First-principles data

| Crystal | Symmetry | System | Theory | Remark | Result |
|---|---|---|---|---|---|
| MoYO3 | Pnma | -1.2% [001] uniaxial strain | GGA-PBEsol | not the ground state | density of electronic states g(E) within roughly 0.4 eV on either side of the Fermi level 0.497 states/eV per atom; spin polarization around the Fermi energy 25.54 %; largest local magnetic moment (spin contribution) 0.447 μ_B |
| Ir3RuSr8 | Pm-3m | +2% [111] uniaxial strain | GGA-PBEsol | - | density of electronic states g(E) within roughly 0.4 eV on either side of the Fermi level 0.727 states/eV per atom; strain energy 0.705 meV per atom; uniaxial stress σ (positive in tension) 0.399 GPa |
| Y6AsPS4 | C2/m | - | optPBE-vdW | - | density of electronic states g(E) within roughly 0.4 eV on either side of the Fermi level 0.390 states/eV per atom; E_mix (ref. Y3AsS2 and Y3PS2, both P-3m1) 1.054 meV per atom |
| MgFe2O3 | C2/m | at 3 GPa | AM05 | not the ground state | density of electronic states g(E) within roughly 0.4 eV on either side of the Fermi level 0.725 states/eV per atom; largest local magnetic moment (spin contribution) 3.349 μ_B |
| Rh5Ni | P4/mmm | - | r2SCAN+rVV10 | - | density of electronic states g(E) within roughly 0.4 eV on either side of the Fermi level 1.400 states/eV per atom |
| Sn4HfSe9Te | P3m1 | - | optB88-vdW | - | density of electronic states g(E) within roughly 0.4 eV on either side of the Fermi level 0.121 states/eV per atom |
| Pt4Cu | I4/m | - | HSE06 | - | density of electronic states g(E) within roughly 0.4 eV on either side of the Fermi level 0.647 states/eV per atom |
| W3Nb2Ta | P2/m | - | HSEsol | - | density of electronic states g(E) within roughly 0.4 eV on either side of the Fermi level 0.624 states/eV per atom |
| Ga3Zn3PdAg2Sr3 | Cm | - | GGA-PBEsol | doubtful: it relaxed to a cell whose proportions differ from the given one's by over 8% | density of electronic states g(E) within roughly 0.4 eV on either side of the Fermi level 0.490 states/eV per atom; highest Γ-point phonon frequency of the simulation cell 207.9 cm⁻¹; E_mix (ref. SrPdZnGa and SrAgZnGa, both R3m) 6.761 meV per atom |
| RuCoYP2 | F222 | - | GGA-PBEsol | - | density of electronic states g(E) within roughly 0.4 eV on either side of the Fermi level 0.505 states/eV per atom; highest Γ-point phonon frequency of the simulation cell 439.5 cm⁻¹; E_mix (ref. YCo2P2 and YRu2P2, both I4/mmm) 38.44 meV per atom |
| Al3N2As | P3m1 | - | rev-vdW-DF2 | - | density of electronic states g(E) within roughly 0.4 eV on either side of the Fermi level 0.181 states/eV per atom |
| BeZnAsH | P3m1 | - | HSE06 | - | density of electronic states g(E) within roughly 0.4 eV on either side of the Fermi level 0.130 states/eV per atom |
| TiPdSi | P-6m2 | on the lattice of ScPdSi | HSE06 | - | density of electronic states g(E) within roughly 0.4 eV on either side of the Fermi level 0.417 states/eV per atom |
| HfCo2Al | I4/mmm | - | vdW-DF | - | density of electronic states g(E) within roughly 0.4 eV on either side of the Fermi level 0.528 states/eV per atom; spin polarization around the Fermi energy 35.81 %; largest local magnetic moment (spin contribution) 0.560 μ_B |
| Zn6Zr4NbTi | I4/mmm | - | rVV10 | - | density of electronic states g(E) within roughly 0.4 eV on either side of the Fermi level 0.701 states/eV per atom |
| PbSn4GeSi2 | Cm | - | LAK | - | density of electronic states g(E) within roughly 0.4 eV on either side of the Fermi level 0.099 states/eV per atom |